We ran HSE06-D3(BJ)//r²SCAN+rVV10 on a neutral P atom on C's site in 4H-SiC(11-20) with an adlayer of H (slab area 1.07 nm² per cell) (remark: r2SCAN+rVV10 missed its lab check) and found that its segregation energy from the fifth atomic layer to the top atomic layer (negative if favourable) is -0.90 eV, its segregation energy from the fifth atomic layer to the second atomic layer (negative if favourable) is -0.23 eV, its segregation energy from the fifth atomic layer to the third atomic layer (negative if favourable) is -0.05 eV, its segregation energy from the fifth atomic layer to the fourth atomic layer (negative if favourable) is -0.03 eV and its segregation energy from the fifth atomic layer to the top atomic layer, with that site's H gone to the gas as ½ H2 (negative if favourable) is -2.49 eV.